* Ge1 Sc5 Se5 (C2/m), (010) surface: RPBE adsorption energy of N by RPBE 0.22 eV
* full-Heusler Ru$_{2}$MnSn, (110) surface: RPBE adsorption energy of N by RPBE -0.69 eV, adsorption energy of O by RPBE -0.23 eV, adsorption energy of N less that of O by RPBE -0.47 eV
* Ca3GaO (Pm-3m), (100) surface: RPBE adsorption energy of N by RPBE -1.12 eV
* Fe1 Sc1 Si1 (Pnma), (101) surface: RPBE adsorption energy of N by RPBE -1.40 eV